DFT results

crystal; symmetry; case; functional; remark; result
MgCd4Se5; R3m; -; r2SCAN+rVV10 and r2SCAN; signs depend on the cell's orientation; "piezoelectric polarisation per unit strain, e15 0.12 C m⁻²; piezoelectric polarisation per unit strain, e22 0.18 C m⁻²; piezoelectric polarisation per unit strain, e31 0.13 C m⁻²; piezoelectric polarisation per unit strain, e33 -0.27 C m⁻²"
spinel cobalt(II,III) oxide; -; for T = 300 K; r2SCAN+U; -; "median phonon MFP for thermal transport 190 nm; median vg of heat-carrying phonons 4.0 km/s; median phonon scattering time for heat-carrying modes 46 ps"